DFT results

1. C12H8N2O7S (Cc): r²SCAN+rVV10 average Bader volume of C 10.4 Å³, average Bader volume of H 5.8 Å³, average Bader volume of O 16.5 Å³, average Bader volume of N 6.9 Å³, average Bader volume of S 5.4 Å³
2. C8H24F6N2Tc (R-3): r²SCAN+rVV10 first-order pressure coefficient of the electronic gap -17.4 meV/GPa, calculated derivative of the band gap with respect to ln V 0.31 eV, calculated dE_g^dir/d ln V -0.79 eV, volume dependence of the magnetic moment, ∂ln m/∂ln V 0.01, bulk modulus 17.6 GPa
3. RbCu2MnCl8 (P-1): r²SCAN+U+rVV10 formation enthalpy -1.15 eV per atom
4. Ni3Cu (P63/mmc): r²SCAN (ρλ)_max (worst transport axis) 10.3 ×10⁻¹⁶ Ω m², current spin polarization 58 %
5. KTh2V3O12 (C2/c): r²SCAN with spin–orbit coupling spin splitting of the valence band 0.00 meV, k-linear spin-splitting coefficient of the valence band 0.00 eV Å, conduction-band spin splitting Δc 0.00 meV, k-linear conduction-band spin-splitting coefficient 0.00 eV Å
6. antiperovskite Fe3SnC: HSE calculated Eg 0.00 eV
7. Zr6As2S (C2/m): r²SCAN dNN(Zr–S) 2.51 Å, dNN(Zr–As) 2.78 Å
8. SrCrVO5 (C2/c): r²SCAN+U mean atoms-in-molecules (AIM) charge on Sr 1.65 e, mean atoms-in-molecules (AIM) charge on Cr 1.92 e, mean atoms-in-molecules (AIM) charge on V 2.27 e, mean atoms-in-molecules (AIM) charge on O -1.17 e